Formula & Symmetry & System & Functional & Remark & Result \\
\hline
amorphous Al2O3 with 7.2 OH per nm² & - & reaction O-H* + Ru(EtCp)2 → O-Ru(EtCp)* + EtCpH (Ru(EtCp)2 = bis(ethylcyclopentadienyl)ruthenium) at a full inhibitor layer of bis(dimethylamino)dimethylsilane (bound by SiMe2(NMe2)2 + H* → SiC4H12N* + C2H7N; 1.8 per nm²), less one molecule per cell,, 1.11 nm² cell, gas at 10 Pa & transition-state theory on rev-vdW-DF2//r2SCAN+rVV10 & not checked against measurements; an unconfirmed saddle; one patch of a glass that a learned potential made; the slab has a lower form; with estimated vibrations & E$_a$(from adsorbed state, 250 °C) in the Arrhenius rate law 1.88 eV; log10 of the surface reaction rate constant relative to the adsorbed state, k in s⁻¹, T = 250 °C -6.0; log10 of the back-reaction rate constant in s⁻¹ at 250 °C 10.6; log10 of the reactive sticking coefficient at 250 °C -15.3 \\
amorphous In-Ga oxide (In:Ga = 3:1) & - & O atom (bonded to 4 In; 3.98 Å from the defect) (the lower in coupling of 2 such) at an O vacancy holding two H (charge +2; as one H on metal and a hydroxyl; the missing O was bonded to 1 In and 2 Ga; nearest metals Ga at 1.7 Å, Ga at 2.2 Å, In at 2.4 Å, In at 3.2 Å and Ga at 3.4 Å) & LAK on r2SCAN geometries & such values missed their lab check; a learned potential made the glass; includes a lasting rearrangement of the glass & ¹⁷O quadrupolar coupling constant C_Q -1.22 MHz \\
gaseous TiCl2(OH)2 & - & name: dichlorodihydroxotitanium & ωB97M-V//ωB97X-D3(BJ) & not checked against measurements & vertical IP 11.29 eV; adiabatic IE 10.54 eV; electron affinity at the fixed neutral geometry 1.23 eV; AEA 2.02 eV; VDE of the anion 2.68 eV \\
β-Ga$_2$O$_3$ & C2/m, #12 & Mg$_\text{Ga}$–N$_\text{O}$ complex, ground-state configuration in each charge state & DFT-r2SCAN & not checked against measurements & relaxation volume in charge state +3 with the Fermi level at the valence band maximum 11.2 Å^3; V$_{rel}$ (q = +3, E$_F$ = CBM) 32.9 Å^3 \\
Pt_4 cluster on the bare (0001) surface of θ-TaN with Ta as the outermost layer & - & most stable configuration found, no reaction with the surface & RPBE & the same calculation in r2SCAN+rVV10 missed its lab check & average adatom–adatom binding energy per atom of the cluster, isolated-adatom reference (positive = attractive) -0.11 eV; energy cost of splitting off one atom as an isolated adatom -0.12 eV; formation energy per atom relative to the bulk metal -1.55 eV; average energy per atom needed to remove all atoms of the cluster from the surface to vacuum as free atoms 6.38 eV; fragmentation energy, N → 2 + 2 atoms, both fragments adsorbed 0.02 eV \\
single Ga-for-Ti substitution 4.0 Å under the terminating Al plane of Al$_3$Ti(110) & - & - & rev-vdW-DF2 & - & height h of Ga above the top atoms of the bare surface -3.51 Å; shift of Ga from its lattice site 0.51 Å; r(Ga–nearest Al) 2.76 Å; partial charge on Ga from Bader analysis -0.74 e; maximum host-atom displacement 0.44 Å \\
interstitial N at the coincidence interface of Al-terminated θ-CuAl2(001) with Ti(0001) & - & lowest-energy site, 1 solute atom per 1.08 nm², 3:15 coincidence of surface unit cells, 15° in-plane rotation, Ti strained by 0.1% and -3.6% & DFT-r2SCAN & an idealized interface, with no sites tried inside the Ti; the partner has distorted; the host has moments that may be an artifact; the interface was relaxed in a higher electronic state & minimum N-Al distance from the solute 2.01 Å; minimum N-Ti distance from the solute 2.03 Å; volume of the Voronoi polyhedron around the N solute 9.0 Å^3 \\
free-standing (11-20) film of 4 cation layers cut from hexagonal (P-3m1) La2O3 & - & pristine surface, indexed using lattice parameters 3.9, 3.9 and 6.1 Å & r2SCAN+rVV10 & not checked against measurements & cation-plane spacing d(1–2), numbered from the outermost plane, mean of top and bottom 1.832 Å; cation-plane spacing d(2–3), numbered from the outermost plane, mean of top and bottom 2.077 Å \\
gas-phase reaction Al(CH2CHCH2)(CH3)2 → Al(CH2CHCH2)(CH3) + CH3 & - & - & optB88-vdW//PBE0-D3(BJ) & not checked against measurements & molar reaction enthalpy at 298 K 311.1 kJ mol⁻¹ \\
non-crystalline InGaZnO$_4$ & - & O atom (bonded to 1 In, 2 Ga and 1 Zn; 2.63 Å from the defect) at interstitial H (charge -1; as H on metal; nearest metals Zn at 1.8 Å, In at 2.0 Å, Ga at 2.8 Å, Ga at 3.1 Å and In at 3.2 Å) & DFT-r2SCAN & such values missed their lab check; a learned potential made the glass; usually not the lowest form at this charge; the sign means little, as η is near 1 & ¹⁷O quadrupolar coupling constant C_Q -3.09 MHz; asymmetry η$_Q$ of the quadrupole coupling tensor 0.91 \\
EtCpH adsorbed on Si-terminated CoSi2(111) & - & EtCpH: 1-ethylcyclopentadiene & rev-vdW-DF2 & this method missed its lab check & adsorption energy, with more negative values meaning stronger binding -1.18 eV; ΔE$_f$ [CH$_4$(g)/H$_2$(g) reference] 5.93 eV \\
gas-phase reaction LaCp2(OiPr) → LaCp2 + OiPr & - & - & a collision-limit estimate on CCSD(T)//PBE0-D3(BJ) & not checked against measurements; a large T1 diagnostic & log10 of an upper bound on the high-pressure rate constant in s⁻¹ at 200 °C -36.0; log10 of an upper bound on the high-pressure rate constant in s⁻¹ at 300 °C -26.6; log10 of an upper bound on the high-pressure rate constant in s⁻¹ at 400 °C -19.9 \\